Calculated properties

According to DFT-PBE, Ni2Er5Sb [#140] has a unit cell dimension a of 7.552 Å and a lattice parameter c of 13.25 Å. At the DFT-r2SCAN level, Zr2CoGe [P21/m] (-1% biaxial strain in the (010) plane) shows a unit cell dimension a of 5.369 Å, a b-axis length of 3.793 Å, a lattice parameter c of 7.410 Å, a density of 7.407 g/cm³, a mean distance to the closest neighbouring atom of 2.558 Å and a d_min(Zr–first shell) of 2.627 Å. According to DFT-HSE06, In2Ba3As2P2 [#8] (+0.75% (001) biaxial strain) has a unit cell dimension a of 15.03 Å, a b-axis length of 4.462 Å, a lattice parameter c of 10.47 Å, a density of 4.976 g/cm³, a mean distance to the closest neighbouring atom of 2.786 Å and a d_min(Ba–first shell) of 3.115 Å. At the DFT-PBEsol level, CaSrNaKI6 [#146] (uniaxial strain ∥ [11-20]: -2%) shows a unit cell dimension a of 8.245 Å, a lattice parameter c of 21.80 Å, a density of 3.745 g/cm³, a mean distance to the closest neighbouring atom of 3.158 Å, a d_min(K–first shell) of 3.376 Å and a largest K–ligand distance in the first coordination shell of 3.569 Å.